Simulation summary

An ordered substitutional alloy with Al occupying 1/16 of the Cu sites in copper (Cu) (space group Fm3̄m) (neutral Im-3m Cu₁₅Al cell) was studied in DFT-PBEsol, where its mean lattice constant a (of the host's cell) equals 3.581 Å.